Computed values

compound & symmetry & method & remark & excess enthalpy over a mechanical mixture of I-4m2 RbLiCdS2 and I-4m2 RbLiCdSe2 [meV atom⁻¹] \\
\hline
Rb2Li2Cd2Se3S & C2 & DFT-HSE06 & doubtful: it includes the strain energy of another functional's geometry & 2.285 \\